Computed values

## Zr3SbN (space group Cmcm)
the Boltzmann equation for a metal (on r²SCAN's electron-phonon coupling, with PBEsol's spin-orbit correction) results
electron MFP at 300 K (r²SCAN, incl. SOC correction if any): 4.5 nm
phonon contribution to the electrical resistivity at 300 K: 61.64 μΩ·cm
r2SCAN square-wire resistivity ρ (w = 8 nm, T = 300 K, any SOC correction included): 66.6 μΩ·cm
Drude momentum relaxation time of electrons at 300 K in r2SCAN, with any spin-orbit coupling correction included: 10.6 fs
maximum-to-minimum directional resistivity ratio from r2SCAN with any spin-orbit coupling correction: 2.30
phonon-limited resistivity at 300 K along the most conductive direction (r2SCAN, with any spin-orbit correction): 47.63 μΩ·cm

## CuSbS2 (space group Pnma)
HSE06+D3 results
calculated E_g: 1.72 eV
experimental value: band gap 1.5 eV (direct, p-type)

## Zn3WN4 (space group Pmn21)
an optimally tuned hybrid (PBE-based, with a spin-orbit correction) results
calculated E_g,dir − E_g,fund (OT hybrid functional): 0.22 eV

## PbBaTeO6 (space group P312)
r2SCAN results
shear modulus: 34 GPa
elastic modulus: 91 GPa

## Cu3Au-type InZr3
linear response in PBEsol results
λ_ep: 0.38

## Lu2Ba2O5 (space group Ima2)
r2SCAN results
crystal density: 7.31 g/cm^3
energy relative to competing phases: 36 meV/atom
cohesive energy: 6.36 eV atom⁻¹

## ordered Ga0.5Al0.5Sb (space group R3m)
r²SCAN+rVV10 results
mean atomic volume: 28.8 Å3/atom

## BiTi2 (space group I4/mmm)
r2SCAN results
mean atomic volume: 21.6 Å3/atom

## AlLa3O6 (space group Cmc21), (221) surface
r2SCAN results
remark: may be polar
surface energy σ: 1.02 J m-2

## Sc4Ag3Ga (space group Im-3m)
r2SCAN results
mean atomic volume: 19.7 Å3/atom

## Bi4CaS7 (space group Cm)
HSE06 results
calculated minimum direct band gap: 1.71 eV

## GaBe2CuTe4 (space group I-42m)
HSE06 results
formation enthalpy: -0.44 eV atom⁻¹

## LiSi2N3 (space group Cmc21)
r2SCAN results
formation enthalpy: -1.32 eV atom⁻¹

## SnCoSc (space group Pnma)
r²SCAN, with independent particles results
extinction coefficient κ of the film at a wavelength of 248 nm: 2.28
n (film, λ = 248 nm): 2.15

## Fe3C (space group P6322), (11-22) surface
r2SCAN results
surface energy σ: 2.25 J m-2

## Cd3Ag4Li4 (space group Immm)
r2SCAN results
crystal density: 6.93 g/cm^3
energy relative to competing phases: 14 meV/atom
cohesive energy: 2.09 eV atom⁻¹
D(E_F): 0.27 per eV per atom

## LaMg4Ni (space group Pmma)
r2SCAN results
K_0: 47 GPa

## ordered CdTe0.75S0.25 (space group Pmm2)
strained cells' stresses (r²SCAN+rVV10) results
longitudinal modulus M passed to AMSET: 65 GPa

## In2Ir2Ac (space group I4/mmm)
r²SCAN+rVV10 results
shear modulus: 24 GPa
elastic modulus: 69 GPa

## Ge5Te6 (space group R-3m)
G0W0@HSE06 with spin-orbit coupling results
E_inv (G0W0, negative for inverted bands): -0.39 eV
G0W0 class margin: 0.39 eV

## ZnCdTeSe (space group R3m)
HSE06 with spin-orbit coupling results
E_g,dir − E_g (HSE06+SOC): 0.00 eV
SOC-induced band gap narrowing (HSE06): 0.27 eV

## Nb5GaSb2 (space group I4/mcm), (001) surface
r2SCAN results
surface energy σ: 1.76 J m-2

## rock-salt HgTe (space group Fm-3m), (331) surface
r²SCAN+rVV10 results
surface energy σ: 0.33 J m-2

## Rh9Y2B6 (space group P6/mmm)
r2SCAN results
ρ(300 K) for 8 nm × 8 nm wire from r2SCAN: 27.6 μΩ·cm